First-principles data

compound	space group	system	functional	remark	result
Sn3O4	P4_2/mbc	-	r2SCAN with spin–orbit coupling	-	ratio of a-axis electrical conductivity to relaxation time at 900 K without doping 8.5e-05 ×10¹⁸ per Ω m s; ratio of c-axis electrical conductivity to relaxation time at 900 K without doping 8.5e-05 ×10¹⁸ per Ω m s
Sn3GeO8	Immm	substitutional N impurity at the O site (N_O), Wyckoff site 4h, x = 0, y = 0.2, z = 0.5, growth conditions giving the lowest defect formation energy	r2SCAN with HSE06 band edges	-	charge-state +3 formation energy (EF at the VB maximum) 0.82 eV
Hf2Y2O5Se2	I4/mmm	substitutional Nb impurity at the Hf site (Nb_Hf)	r2SCAN with HSE06 band edges	further charges may be stable	free-to-bound emission linewidth at 300 K (hole capture in charge state 0) 0.65 eV
CoCaSi4O10	Ccce	300 K	r2SCAN+U	-	κL,a 2.2 W/mK; b-axis lattice thermal conductivity 2.2 W/mK; lattice thermal conductivity κl in the c direction 1.0 W/mK
PtIr2Nb	P4/mmm	193Ir Mössbauer spectrum	DFT-r2SCAN	-	ΔEQ(Ir) 0.85 mm/s; iridium electric field gradient (Vzz) 5.19 ×10²¹ V/m²; (Vxx − Vyy)/Vzz at the Ir site 0.64
CdMgO2	R3m	O-site vacancy (V_O), position 3a, x/a = 0, y/b = 0, z/c = 0.89	r2SCAN with HSE06 band edges	further charges may be stable	(+1/+2) CTL above the VBM 0.85 eV
Os4EuB4	P4_2/n	189Os Mössbauer spectrum	DFT-r2SCAN	-	Os isomer shift relative to a ¹⁸⁹Ir source -0.18 mm/s; Os Mössbauer quadrupole coupling constant e²qQ 14.92 mm/s; osmium electric field gradient (Vzz) 21.0 ×10²¹ V/m²; (Vxx − Vyy)/Vzz at the Os site 0.62
SmOF	R-3m	Sm vacancy	r2SCAN with HSE06 band edges	-	number of unpaired non-4f electrons (q = +3) 2
Al3Mn	Pnma	-	DFT-r2SCAN	-	volume per atom 14.9 Å3/atom
RuLa2C	Immm	-	r2SCAN+rVV10	-	Bader partial charge averaged over La sites 1.09 e; Bader partial charge averaged over Ru sites -0.69 e; Bader partial charge averaged over C sites -1.48 e
P-4m2 AlGaAs2(001) [zincblende (100)] grown on F-43m GaP(100), lattice match 2	-	-	r2SCAN+rVV10	-	interfacial work of separation 2.81 J m⁻²; interface dipole Δ -0.03 eV
Cu3IrCa2Ge4	P-4m2	-	DFT-r2SCAN	-	magnitude of e²qQ/h at the Ir site 152 MHz; maximum iridium nuclear quadrupole resonance (NQR) frequency 75.9 MHz
ZrRhSr2O6	Fm-3m	-	DFT-HSE06	-	highest Rh on-site moment magnitude within atom-centered spheres 0.64 μ_B
Cd4NaP3	R-3m	-	HSE06 with spin–orbit coupling	-	intrinsic charge-carrier density (ni, 300 K) 9e+12 cm^-3
VTi2Sr3O8	P-3m1	-	r2SCAN with spin–orbit coupling	-	magnetocrystalline anisotropy energy per unit volume 0.0073 MJ/m³; E_MCA 0.0090 meV per magnetic atom
BaSi6N8	Imm2	-	DFT-r2SCAN	-	n (E ∥ a) 2.083; refractive index for light polarized along the b axis 2.107; refractive index for polarisation parallel to the c-axis 2.133
AmCrOS2	C2/m	-	r2SCAN shifted to the HSE06 gap	-	lowest photon energy with direct absorption coefficient α_dir ≥ 10 μm⁻¹ 1.82 eV
Co7B3	P6_3mc	-	r2SCAN with spin–orbit coupling	-	magnetocrystalline anisotropy energy per unit volume 0.18 MJ/m³; E_MCA 0.015 meV per magnetic atom; μ₀H_a 0.37 T; hardness parameter κ 0.39; BH_max limit 255 kJ/m³
Ga12SrO19	P6_3/mmc	electrons	DFT-HSE06	-	Seebeck coefficient (1e+18 cm⁻³ doping, 900 K) -477 μV/K; Seebeck coefficient (1e+19 cm⁻³ doping, 900 K) -282 μV/K; Seebeck coefficient (1e+20 cm⁻³ doping, 900 K) -112 μV/K
Ca2Ba2Sb2S	I4/mmm	-	r2SCAN with spin–orbit coupling	The undoped crystal's own electrons and holes change the coefficient by 10 μV/K or more up to 10¹⁸ per cm³ at 900 K, and the second set's often at heavier doping and lower temperature too. Those values hang on the gap, and on giving electrons and holes the same relaxation time. r2SCAN usually makes a gap too narrow. HSE06 gives these bands a gap of 0.88 eV	intrinsic Seebeck coefficient along the a axis at 300 K -96 μV/K; intrinsic Scc(600 K) 217 μV/K; intrinsic Scc(900 K) 211 μV/K
Al3PtY	P2_1/m	-	DFT-r2SCAN	-	platinum electric field gradient (Vzz) 12.4 ×10²¹ V/m²; (Vxx − Vyy)/Vzz at the Pt site 0.37
VBiCa2O6	Cmc2_1	substitutional Si impurity at the vanadium site (Si_V)	r2SCAN with HSE06 band edges	further charges may be stable	(−1/0) CTL above the VBM 0.76 eV; (−1/0) CTL below the CBM 3.44 eV
Cu2SrO4	I4_1/a	-	GW (G₀W₀@r2SCAN)	-	calculated Eg (direct) 1.78 eV; Z_VBM 0.64; quasi-particle pole strength at the conduction band bottom 0.66; calculated Eg (with SOC) 1.78 eV; calculated direct band gap with SOC 1.78 eV
Ni6PtCu5	Immm	-	r2SCAN with spin–orbit coupling	-	orbital moment per Pt atom (M ∥ c) 0.077 μ_B; orbital magnetic moment of platinum with spins along the b axis 0.070 μ_B
CuScS2	P3m1	V on Sc's site	DD-RSH-CAM	-	(−1/0) CTL above the VBM 0.89 eV; (−1/0) CTL below the CBM 1.38 eV
Mn3YB2	P6/mmm	-	r2SCAN with spin–orbit coupling	-	orbital moment per Y atom (M ∥ c) 0.003 μ_B; orbital moment per Mn atom (M ∥ c) 0.011 μ_B; local orbital moment on Y for spin quantisation along the a axis -0.002 μ_B; local orbital moment on Mn for spin quantisation along the a axis 0.008 μ_B
Ag2Ti4O9	C2/m	Al on Ti's site, site 4i at 0.3 0 0.61, in equilibrium with the phases into which the crystal would decompose	r2SCAN with HSE06 band edges	further charges may be stable	charge-state 0 formation energy (EF at the VB maximum) 0.51 eV; charge-state -1 formation energy (EF at the VB maximum) 1.26 eV
Pnma Ir2Si(100) on F-43m GaAs(100)	-	-	r2SCAN+rVV10 with HSE06 band edges	this method failed a lab check: a barrier's change between two metals on one substrate	n-type Schottky barrier 0.81 eV; p-type Schottky barrier 0.50 eV
Zn5Te4S	Imm2	-	r2SCAN+rVV10	-	root-mean-square displacement of zinc atoms along a at 298 K 0.122 Å; RMS atomic displacement (Zn, b axis, 298 K) 0.117 Å; rms thermal displacement of Zn atoms parallel to c at 298 K 0.121 Å; root-mean-square displacement of tellurium atoms along a at 298 K 0.105 Å; RMS atomic displacement (Te, b axis, 298 K) 0.100 Å; rms thermal displacement of Te atoms parallel to c at 298 K 0.105 Å
talc-1A (Mg3Si4O12H2)	-	300 K	r2SCAN+rVV10	-	percent of heat-carrying phonon scattering due to four-phonon processes 4; percentage of κ_lat carried by phonon coherences 3
P6_3/mmc CuS(0001) grown on P6_3/mmc Nb4AlC3(0001)	-	-	r2SCAN+rVV10	-	interfacial work of separation 3.07 J m⁻²; minimum atom–atom distance between film and substrate 2.49 Å; ΔΦ (film relative to the substrate) 0.43 eV
Ru2CoLaB2	Cmmm	-	r2SCAN with spin–orbit coupling	-	Co orbital magnetic moment (spin quantization axis along [1 −0.85 0]) 0.036 μ_B; Ru orbital magnetic moment (spin quantization axis along [1 −0.85 0]) 0.004 μ_B; orbital moment per Ru atom (M ∥ c) 0.008 μ_B